Calculated properties

TaNb$_{2}$Al(110) slab [P4/mmm], d$_{slab}$ = 7.2 Å | rev-vdW-DF2 (remark: doubtful: it includes the strain energy of another functional's geometry) | surface energy 2.4 J m-2
ordered In$_{0.25}$Al$_{0.75}$As(11$\bar{2}$0) slab [P3m1], d$_{slab}$ = 6.1 Å | r²SCAN | electron affinity 4.3 eV
MgCd$_{4}$S$_{3}$Te$_{2}$(100) slab [I$\bar{4}$m2], d$_{slab}$ = 6.5 Å | r2SCAN+D3(BJ)-ATM | IP 5.5 eV
SrRu$_{2}$IrGa$_{4}$ [R$\bar{3}$m], $\mathrm{V_{Ga}}^{0}$ defect (4-fold site), 32-atom supercell, referenced to the pure elements | optB88-vdW (remark: doubtful: it includes the strain energy of another functional's geometry) | formation energy 2.0 eV
ordered Hg$_{0.5}$Zn$_{0.5}$S [Pmc2$_{1}$], $\mathrm{Bi_{Zn}}$ defect, 1 of 8 replaced | rMS-RPBEl | calculated largest spacing between adjacent energy levels near the Fermi level 1.072 eV | calculated HOMO-LUMO energy gap ΔE$_{HL}$ 0.000 eV
Hf$_{2}$GaC(11$\bar{2}$0) slab [R$\bar{3}$m], d$_{slab}$ = 9.8 Å | vdW-DF2 | near-Fermi-level density of states (DOS, window half-width ≈ 0.2 eV) 0.635 states/eV per atom
SrAu$_{2}$SnSe$_{2}$S$_{2}$ [C2] | PBEsol | calculated energy band gap 0.7 eV
Sr$_{3}$Al$_{2}$Ge$_{2}$, slab cut parallel to the (010) plane, about 7 Å thick, with gallium in place of the outermost aluminum | PBEsol | mean nearest-neighbour distance 2.833 Å | distance between the outermost atomic planes 5.168 Å | distance from a substituted site to the nearest host atom in the film 2.483 Å
Y$_{6}$AuAg$_{5}$(001) slab [P2/m], d$_{slab}$ = 7.6 Å | r²SCAN (remark: doubtful) | near-Fermi-level density of states (DOS, window half-width ≈ 0.2 eV) 0.920 states/eV per atom
ScCuGe [P31m], Al substituting for Ge (next to 3 Cu and 6 Sc), 1 in 9 | PBEsol | ΔE$_{sub}$ 1.4 eV
Pd$_{3}$NiS$_{4}$ [P4$_{2}$/m] | MACE-MPA-0 (machine-learned potential) | incompressibility 111 GPa
CdCo$_{2}$F$_{6}$(10$\bar{1}$0) slab [P$\bar{3}$1m], d$_{slab}$ = 17.9 Å | HSEsol (remark: doubtful: the cells may be in different spin or electronic states, so their differences needn't come from the stated change) | IP 6.7 eV
HfZrC [P3m1], (11-20) surface, 6.5 Å film | r²SCAN | calculated energy band gap 0.0 eV
CaLa$_{3}$Te$_{4}$ [P6$_{3}$/mmc] | HSE06 | enthalpy of formation -1.8 eV per atom
YAl, slab cut parallel to the (001) plane, about 11 Å thick, with indium in place of the outermost aluminum | HISS | near-Fermi-level density of states (DOS, window half-width ≈ 0.2 eV) 0.590 states/eV per atom
LuBiO$_{3}$(11$\bar{2}$0) slab [R3c], d$_{slab}$ = 5.9 Å | PBEsol | surface energy 0.7 J m-2